{"compound": "Ge₃Si₃N₈", "space_group": "C2", "system": "neutral N vacancy (V_N) (site 4 of 4), 28 atoms/cell", "method": "DFT-LDA", "remark": "doubtful: the moment doesn't fit the electron count, so bands are partly filled on this k-mesh", "net spin moment of the cell [μB]": 0.556, "largest spin moment on one atom [μB]": 0.171}
{"compound": "Ti₂TaWN₂", "space_group": "P4mm", "system": "(110) surface, 4.3 Å thick film", "method": "DFT (PBE)", "remark": "doubtful: it includes the strain energy of another functional's geometry", "surface energy [J/m2]": 1.5}
{"compound": "LaPt₂Si₂", "space_group": "P4/nmm", "system": "(100) surface, 8.6 Å thick film", "method": "DFT (PBE)", "remark": "doubtful", "density of states within about 0.2 eV of the Fermi level [states/eV per atom]": 0.333}
{"compound": "rutile WO2", "space_group": "P42/mnm", "system": "(100) surface, 7.4 Å film", "method": "DFT-LDA", "mean distance to the nearest neighbour [Å]": 1.930, "distance between the film's outermost nuclei [Å]": 7.550, "shortest distance between two atoms [Å]": 1.886}
{"compound": "orthorhombic perovskite MgGeO₃", "system": "(001) surface, 9.9 Å thick film", "method": "r2SCAN meta-GGA", "surface energy [J/m2]": 1.5}
{"compound": "löllingite (FeAs₂)", "system": "Sn incorporated on the As sublattice (Sn_As), 1 of 16 replaced", "method": "DFT (PBEsol)", "remark": "doubtful", "net spin moment of the cell [μB]": 0.142, "largest spin moment on one atom [μB]": 0.055}
{"compound": "AuCu₃", "space_group": "R-3m", "system": "(11-20) surface, 8.1 Å thick film", "method": "DFT (PBE)", "calculated band gap [eV]": 0.0, "measured": "bulk AuCu3 (Fm-3m): band gap = 0 eV (a metal, no gap)"}
{"compound": "Sn₂Pt₂S₃Se₅", "space_group": "Pm", "method": "rVV10", "calculated smallest direct gap [eV]": 0.929}